Simulation summary

When ordered Zr$_{0.5}$Ti$_{0.5}$SnSe$_{4}$ (P2, monoclinic) is calculated with rev-vdW-DF2, the V/N is 25.1 A^3/atom.

When bismuth replacing tellurium (next to 3 Hf) in a sheet of ordered Hf$_{0.75}$Ti$_{0.25}$Te$_{2}$ (1 in 24) is calculated with r²SCAN, the workfunction is 5.04 eV.

When a KGdS$_{2}$(11-20) slab (R-3m, rhombohedral) (8.1 Å film) is calculated with PBEsol+U (remark: doubtful: it includes the strain energy of another functional's geometry), the surface energy σ is 0.71 J/m².

We ran GGA-PBEsol on gallium replacing nickel in Rb$_{2}$CaNiF$_{6}$ (Fm-3m, cubic) (1 in 4) and found that its total spin magnetic moment of the cell is 5 μ_B and its maximum local spin moment is 1.470 μ_B.

When a neutral Sc interstitial in Ba3Sc2WO9 (P-3m1) (30-atom cell) is calculated with r²SCAN (remark: doubtful: the result may have an error that comes from the set-up or the analysis), the greatest distance moved by any host atom is 2.109 Å.

We ran EAM (force field) on a Ta$_{4}$W$_{5}$(10-10) slab (P-3m1, trigonal) (7.8 Å film) and found that its surface energy σ is 2.68 J/m².

We ran GGA-PBEsol on Ga substituting for Sn (3-fold site) in SnSTe (R3m) (1 in 8) and found that its substitution energy is 0.01 eV.

When a neutral C interstitial in Ta4Nb4CN3 (P3m1) (48-atom cell) is calculated with GGA-PBEsol, the density of states N(E) averaged over approximately E$_{F}$ ± 0.4 eV is 0.419 states/eV per atom.